- amorphous In-Ga-Zn oxide (In:Ga:Zn = 1:4:1), Ga atom (bonded to 5 O at 1.86 to 2.06 Å), defect-free, quenched sample 4: r2SCAN with semicore states (remark: such values missed their lab check; a learned potential made the glass) ⁷¹Ga C_Q -13.3 MHz
- amorphous Ga-Zn oxide (Ga:Zn = 2:1), Ga atom (with a share of the trapped electrons; neighbours O at 1.79, 1.97 and 1.99 Å; nearest metal Ga at 2.44 Å; 1.23 Å from the defect) at an O vacancy (charge 0; the missing O was bonded to 2 Ga and 1 Zn; nearest metals Ga at 1.2 Å, Ga at 1.5 Å, Zn at 2.7 Å, Ga at 3.5 Å and Zn at 3.6 Å): HSE06 on r2SCAN geometries (remark: such values missed their lab check; a learned potential made the glass; includes a lasting rearrangement of the glass) ⁷¹Ga C_Q -41.1 MHz, asymmetry η_Q of the quadrupole coupling tensor 0.05